## a-SiO$_2$ surface at a coverage of 4.1 Si-CH$_3$ nm⁻², etch step (*O)3Si(CH3) + HCl(g) → (*O)3SiCl + CH4(g) (HCl replacing CH3), at the Si that starts bonded to O at 1.62, O at 1.64, O at 1.67 and C at 1.85 Å, whose 1.85 Å bond breaks, 1.45 nm² cell
HSE06-D3(BJ)//r2SCAN+rVV10 with a CCSD(T) cluster correction results
remark: not checked against measurements; one patch of a glass that a learned potential made; one site of one small amorphous model
E$_{ads}$ = E(surface + reactant) − E(surface) − E(reactant): -0.29 eV

## otherwise hydrogen-covered silicon (001)-(2×1) surface with SB steps in the rebonded configuration, reaction Si2H6(g) → Si2H5* + H* (dissociative adsorption) at two neighbouring rebonded atoms at a step's foot (bare Si and bare Si), 4.73 nm² cell
RPBE//r2SCAN+rVV10 results
remark: not checked against measurements
adsorption energy before reaction, E(adsorbed) − E(separated): 0.23 eV
E$_{rxn}$ (product vs. separated reactants): -1.91 eV

## Si0.5Ge0.5(100)-(2×1), with one Cl on each dimer atom, etch step Cl(g) → Cl (on its neighbour Si), with the surface's Ge-Si parted (the first reaction of Cl• near the Ge-Si dimer bond of (*Si)2(*SiCl)GeCl), at a site where one Si atom starts bonded to Cl at 2.04, Ge at 2.38, Ge at 2.39, Ge at 2.46 Å, 1.22 nm² cell
HSE06-D3(BJ)//r2SCAN+rVV10 results
remark: not checked against measurements; one random arrangement of the alloy; without the halogen atom's spin-orbit coupling
E$_{ads}$ of the reactant prior to reaction (more negative = stronger binding): -0.20 eV